First-principles data

When the O atom (of those within 4 Å) whose 1s level changes most at an O vacancy holding one H (charge -1; with two electrons trapped on metals) in amorphous InGaZnO4 of low density (5.24 g/cm³) is calculated with r2SCAN ΔSCF (remark: not checked against measurements; a learned potential made the glass; some sites may ionize in a larger cell; some sites include a lasting rearrangement of the glass; most sites are probably less stable than at charge +1), the 1σ scatter in ΔEB(O 1s) over 24 sites is 0.40 eV.